transition-state theory on HSE06-D3(BJ)//r²SCAN+rVV10 predicts that the reaction Mo(PhEt)2 → Mo(PhEt)* + PhEt (with further changes of bonds; Mo(PhEt)2 = bis(ethylbenzene)molybdenum) on H/Si(100)-(2×1) at one H per dimer atom (1.18 nm² cell, gas at 10 Pa) (remark: r2SCAN+rVV10 missed its lab check on sticking probabilities; a lower path may exist; a structure isn't fully relaxed; from a constrained structure, not a true saddle; with estimated vibrations) has a log10 of the reactive sticking coefficient at 250 °C of -19.1.
HSE gives an O vacancy in amorphous InGaZnO4 (mean over 6 sites with 1 In + 1 Ga + 2 Zn around the O site, Fermi level at the conduction band minimum, against ½O2) (remark: a learned potential made the glass; not checked against measurements; some of its traps are shallow in r2SCAN, and may ionise in a larger cell) an E_f (q = 0) of 3.73 eV.
r²SCAN predicts that a Si–N defect pair (Si_Hf–N_i) in baddeleyite-type HfO2 (charge -1, at a 4-fold site of O, C1 symmetry, local vibrational mode: the 4th highest of 4, shared by the defect's Si and N) (remark: its lab check passed, but had no case like this; may lie within the host's longitudinal optical band) has a harmonic vibrational frequency shift on substituting ³⁰Si for the defect's ²⁸Si of -6.1 cm^-1 and a Δω_harm (¹⁴N → ¹⁵N at the defect N) of -11.8 cm^-1.
ωB97M-V/C-PCM//B3LYP-D4 gives the Ge-Ge bond-breaking step in germanium etching by aqueous F⁻ (cluster model GeH(GeH3)F-GeH3) (3 further explicit waters, etchant at 1 mol/L, associative path) (remark: this method missed its lab check; no saddle was found, so a constrained structure stands in for it; in ωB97M-V/SMD it lies below a neighboring minimum, so is no barrier from that side) a Gibbs free energy change at 25 °C from the separated reactants to transition state 1 (Ge-F bond-forming step) of 41.6 kJ/mol.
LAK on r²SCAN geometries gives an In atom (with a share of the trapped electrons; neighbours O at 2.19, 2.24, 2.25 and 2.55 Å; nearest metal Ga at 2.64 Å; 3.01 Å from the defect) at interstitial H (charge -1; as a hydroxyl; nearest metals Ga at 2.5 Å, In at 2.5 Å, Ga at 2.5 Å, Ga at 2.8 Å and In at 2.9 Å) in amorphous In-Ga mixed oxide with a molar In-to-Ga ratio of 1:5 (remark: such values missed their lab check, which had only other elements; a learned potential made the glass; metals trap two of the electrons, and in HSE06 such forms are almost never as stable as charge +1; the sign means little, as η is near 1) a C_Q(¹¹⁵In) of -372 MHz and a η (EFG) of 0.99.
transition-state theory on r²SCAN+rVV10 gives the reaction SiCl4(g) → SiCl3* + Cl* (dissociative adsorption) at the two atoms of one dimer (bare Ge and bare Ge) on otherwise hydrogen-covered silicon (001)-(2×1) surface (2.36 nm² cell) (remark: this method missed its lab check on barriers) a log10 of the reaction rate per free site in s⁻¹ from the gas at 1 Torr and 400 °C of 0.1, a log10 of the reaction rate per free site in s⁻¹ from the gas at 1 Torr and 600 °C of 0.5, a log10 of the reaction rate per free site in s⁻¹ from the gas at 1 Torr and 800 °C of 0.8, a log10 of the reaction rate per free site in s⁻¹ from the gas at 1 Torr and 1000 °C of 1.0, a log₁₀ of the first-order rate constant for reaction from the adsorbed state, in s⁻¹, at 400 °C of 8.0 and a log₁₀ of the first-order rate constant for reaction from the adsorbed state, in s⁻¹, at 600 °C of 8.9.
optB88-vdW//rev-vdW-DF2 gives adsorbed Ti(CH3NCH2) on Si-terminated C54-TiSi2(111) (remark: the same calculation in rev-vdW-DF2 missed its lab check) a formation energy referenced to solid Ti and gas-phase CH4, NH3 and H2 of 0.93 eV.
optB86b-vdW on r²SCAN geometries gives vacancy-mediated Ag diffusion in Ti (No. 194) (on Ti's site, paired with a vacancy of Ti) (remark: the same calculation in r2SCAN missed its lab check on differences between solutes) a diffusion activation energy at the equilibrium vacancy concentration of 2.73 eV and an activation energy of diffusion at a fixed vacancy concentration of 0.55 eV.